First-principles data

Task: estimate the r2SCAN result for Sc₂ZrAuN (P4/mmm).
Answer: bare intraband plasma frequency ħω_p 2.89 eV, minimum unscreened plasma energy over polarizations 2.82 eV, lowest-energy plasmon 13.08 eV, solar absorptance of an opaque sample 53 %, VLT (10 nm film) 23 % and hyperbolic spectral bandwidth Δ(ħω) 0.00 eV

Q: What does r2SCAN give for MgNiRh4Ga2 (P4/mmm)?
A: The bare intraband plasma frequency ħω_p is 4.09 eV, the minimum unscreened plasma energy over polarizations is 3.81 eV, the lowest-energy plasmon is 17.28 eV, the Q_LSP (−ε′/ε″) at 633 nm is 0.08, the solar absorptance of an opaque sample is 41 % and the VLT (10 nm film) is 20 %.